At the CHGNet 0.3.0+D3(BJ) (machine-learned potential) level, a 2D sheet of HfSn3Se3S5 (remark: doubtful: the cell and its end members may not have kept one structure) shows a mixing enthalpy ΔH_mix with respect to HfSn3Se8 and HfSn3S8 in the same 2D structure of 2.270 meV atom⁻¹.
At the CHGNet 0.3.0+D3(BJ) (machine-learned potential) level, a 2D sheet of HfSn3Se2S6 (remark: doubtful: the cell and its end members may not have kept one structure) shows a mixing enthalpy ΔH_mix with respect to HfSn3Se8 and HfSn3S8 in the same 2D structure of 1.281 meV atom⁻¹.